DFT results

PBEsol on rescaled r²SCAN geometries gives He trapped at a vacancy of Mo in Mo3Al in Pm-3n (remark: not checked against measurements) a base-10 logarithm of the number of vacancies per host atom needed to bind half of the helium atoms at 100 °C of -46.9, a base-10 logarithm of the number of vacancies per host atom needed to bind half of the helium atoms at 400 °C of -26.1 and a base-10 logarithm of the number of vacancies per host atom needed to bind half of the helium atoms at 800 °C of -16.4.

r²SCAN+rVV10 predicts that the band of the C-C stretch of CH3 bonded to C (mixed with the rock of CH3 bonded to C; the higher in wavenumber of 2 such; one mode per cell) at the reacting site before the step O-AlMe(OiPr)* + H2O → O-Al(OH)(OiPr)* + CH4 (earlier: AlMe2(OiPr) monomer binds at O-H and loses Me as CH4) on amorphous InGaZnO4 surface carrying 6.9 × 10¹⁴ OH/cm² (1.2 nm² cell) (remark: such values missed their lab check in r2SCAN+rVV10; one small patch, and a learned potential made the glass) has an ω_harm of 1161 cm-1 and a harmonic frequency with H replaced by D of 922 cm-1.

r²SCAN+rVV10 predicts that the band of the rock of CH2 bonded to C and two Ru (one mode per cell) at the reacting site after the step ZnEt2 → ZnEt* + Et* on Ru(0001) covered by a quarter monolayer of hcp-hollow O in a (2×2) structure (1.0 nm² cell) (remark: such values missed their lab check in r2SCAN+rVV10; the product may have lower forms) has an ω_harm of 533 cm-1 and a harmonic frequency with H replaced by D of 406 cm-1.

r2SCAN predicts that an O atom (bonded to 4 Zn; 3.27 Å from the defect) at interstitial H (charge +1; as a hydroxyl; nearest metals Zn at 2.4 Å, Zn at 2.4 Å, Zn at 2.4 Å, Ga at 2.6 Å and Zn at 2.8 Å) in amorphous Ga-Zn oxide (Ga:Zn = 1:2) (remark: not checked against measurements; a learned potential made the glass; includes a lasting rearrangement of the glass; without the cell's charged background, about 0.2 eV higher per unit of positive charge; with the core hole its sign may differ) has an initial-state O 1s binding energy relative to the average for oxygen in the defect-free film of -0.27 eV and an initial-state O 1s core-level binding energy shift relative to the same atom in the defect-free structure of 0.16 eV.

optB88-vdW on rev-vdW-DF2 geometries predicts that an ordered monolayer of the thiol C8H18S (R-SH → RS* + ½ H2, R = octyl) on bare β-Mo2N(001) (3.69 molecules per nm², 2 per cell) (remark: not checked against measurements; r2SCAN+rVV10's magnetism here may be an artefact; the uncoated surface has a lower, rebuilt form) has an energy change per molecule on reaction of the gas with the uncoated surface (negative if energy is released) of -2.97 eV.

HSE06 gives P on C's site next to Sc on Si's site in 4H-SiC in P63mc (on the quasi-cubic site of C and the quasi-cubic site of Si, net spin 1 μB at charge +1 and 0 μB at charge 0) a mass-weighted lattice relaxation ΔQ between the +1 and 0 charge states of 0.94 amu^½ Å and a maximum ionic displacement between the +1 and 0 charge states of 0.11 Å.

r²SCAN+rVV10 predicts that the band of the symmetric O-C stretch of CH bonded to two O (one mode per cell) at the reacting site after the step O-Ru(C5H5)* + HCOOH → O-Ru(O2CH)* + CpH (earlier: RuCp2 binds at O-H and loses Cp as CpH) on hydroxylated (101) face of α-cristobalite SiO2 with 4.9 OH nm⁻² present as single silanols (1.6 nm² cell) (remark: the product may have lower forms) has an average interatomic distance in the bonds that stretch of 1.269 Å, a bond-parallel Cartesian force constant k∥ between the two bonded atoms of 44.0 eV/Å² and a band composition (share of the assigned motion) of 79 %.

ωB97M-V//r²SCAN+rVV10 predicts that the etch step CF3I(g) → CF3 (on 1 O and 1 Ti) + I (on 1 Ti), with the surface's Ti-O parted (CF3I breaking its C-I bond) on pristine (001) facet of anatase TiO2 (1.28 nm² cell) (remark: not checked against measurements; the surface is metastable, as it has a lower form) has a ΔE‡ relative to the adsorbed state of 2.14 eV, a transition state energy with respect to the separated reactants of 1.36 eV and an Ea,rev of 3.99 eV.

HSE06 predicts that Ni_{Al} in 2H-aluminium nitride (charge -2, 1 unpaired electron) (remark: rough, as an atom is too loosely held to be harmonic) has an on-site spring constant k_min of nickel in the most compliant direction of 2.1 eV/Å², an on-site force constant of Ni along the intermediate principal axis of 2.3 eV/Å² and an on-site spring constant k_max of nickel in the direction of greatest stiffness of 10.3 eV/Å².

ωB97M-V//ωB97X-D3(BJ) gives the gas-phase dissociative ionization e⁻ + NiMe2(cod) → NiMe(cod) + CH3⁺ + 2 e⁻ (cod: 1,5-cyclooctadiene) (remark: not checked against measurements) a thermochemical threshold at 0 K of 11.47 eV.

r2SCAN predicts that the (Si_{Hf} + Nb_{Hf}) complex in monoclinic hafnium(IV) oxide in P2_1/c, No. 14 (net spin 2 μB at charge -1 and 1 μB at charge -2, in a metastable form at charge -1) (remark: may be a broken-symmetry spin state; this method missed its lab check) has a (−1/−2) charge transition level above the VBM of 3.72 eV and a (−1/−2) charge transition level below the CBM of 0.87 eV.

LAK ΔSCF on r²SCAN geometries gives an O atom (neighbours Ga at 1.85 Å (which has 4 O), Zn at 1.92 Å (3 O), In at 2.05 Å (5 O), Zn at 2.49 Å (6 O); 2.87 Å from the defect) at an O vacancy holding one H (charge +1; as H on metal; the missing O was bonded to 1 In and 2 Zn; nearest metals Zn at 1.9 Å, Zn at 2.0 Å, In at 2.1 Å, In at 3.3 Å and Ga at 3.4 Å) in amorphous oxide with a metal composition of In:Ga:Zn = 3:1:2 (remark: not checked against measurements; a learned potential made the glass; without the cell's charged background, about 0.2 eV higher per unit of positive charge) an oxygen 1s core-level binding energy minus its mean value in the film without defects of 0.59 eV.